First-principles data

* Eu2SeTe [R-3m], -1.6% biaxial strain in the (0001) plane: GGA-PBE volume 30.7 Å³ per atom